DFT results

crystal  space group  method  result
CsMgF3  Pm-3m  PBE  theoretical bandgap energy 7.05 eV
Bi2RuFeO6  R3  PBEsol  density of states within about 0.2 eV of the Fermi energy 0.674 states/eV per atom; spin polarization P close to the Fermi level 21.77 %; maximum site-projected spin moment 3.598 Bohr magnetons